Calculated properties

When CaIrIn4 (Cmcm) is calculated with r2SCAN, the zz component of the Ir electric-field-gradient tensor in its principal axis system is -6.74 ×10²¹ V/m² and the asymmetry parameter η of the Ir EFG tensor is 0.92. We ran r2SCAN+rVV10 on La4IrPSe2 (P2/m) and found that its zz component of the Ir electric-field-gradient tensor in its principal axis system is 35.8 ×10²¹ V/m², its asymmetry parameter η of the Ir EFG tensor is 0.22, its magnitude of e²qQ/h at the Ir site is 706 MHz and its highest nuclear quadrupole resonance frequency of iridium is 356 MHz. When NbCrPt2 (P4/mmm) is calculated with r2SCAN, the zz component of the Nb electric-field-gradient tensor in its principal axis system is 0.74 ×10²¹ V/m², the magnitude of e²qQ/h at the Nb site is 5.75 MHz and the highest nuclear quadrupole resonance frequency of niobium is 0.959 MHz. We ran r2SCAN on CaIrZnIn (Cmc2_1) and found that its zz component of the Ir electric-field-gradient tensor in its principal axis system is -6.40 ×10²¹ V/m² and its asymmetry parameter η of the Ir EFG tensor is 0.86. We ran r2SCAN on PtCu2Au8 (C2/m) and found that its zz component of the Pt electric-field-gradient tensor in its principal axis system is 2.14 ×10²¹ V/m² and its asymmetry parameter η of the Pt EFG tensor is 0.78. When Y5Pt2In (I4/mcm) is calculated with r2SCAN, the zz component of the Pt electric-field-gradient tensor in its principal axis system is -11.2 ×10²¹ V/m² and the asymmetry parameter η of the Pt EFG tensor is 0.92. We ran r2SCAN on Sc2PtCu (P4/mmm) and found that its zz component of the Pt electric-field-gradient tensor in its principal axis system is 8.23 ×10²¹ V/m² and its asymmetry parameter η of the Pt EFG tensor is 0.00. When Mg2Ir2Al (Immm) is calculated with r2SCAN, the zz component of the Ir electric-field-gradient tensor in its principal axis system is -41.9 ×10²¹ V/m² and the asymmetry parameter η of the Ir EFG tensor is 0.18. We ran r2SCAN on NiRu2PtAl4 (R-3m) and found that its zz component of the Pt electric-field-gradient tensor in its principal axis system is 1.30 ×10²¹ V/m² and its asymmetry parameter η of the Pt EFG tensor is 0.00. We ran r2SCAN on Y3Mg2Ni2 (Cmmm) and found that its zz component of the Mg electric-field-gradient tensor in its principal axis system is -0.68 ×10²¹ V/m², its asymmetry parameter η of the Mg EFG tensor is 0.22, its magnitude of e²qQ/h at the Mg site is 3.27 MHz and its highest nuclear quadrupole resonance frequency of magnesium is 0.973 MHz. We ran r2SCAN on La2TaPt4Ge3 (P-4m2) and found that its zz component of the La electric-field-gradient tensor in its principal axis system is -3.82 ×10²¹ V/m². We ran r2SCAN on NiPdPtAl (I-4m2) and found that its zz component of the Ni electric-field-gradient tensor in its principal axis system is -3.86 ×10²¹ V/m², its asymmetry parameter η of the Ni EFG tensor is 0.02, its magnitude of e²qQ/h at the Ni site is 15.1 MHz, its highest nuclear quadrupole resonance frequency of nickel is 7.57 MHz and its asymmetry parameter η of the Pd EFG tensor is 0.37.